Ag2CoF4 (Pbam) / PBE+U / length of lattice vector a: 5.950 Å / cell length b: 10.62 Å / cell length c: 3.188 Å
monoclinic ZrSi2O6 (C2, no. 5), [010] axis strained uniaxially by +2.4% / DFT-PBEsol / strain energy: 0.962 meV atom⁻¹ / σ (uniaxial, tension positive): 1.050 GPa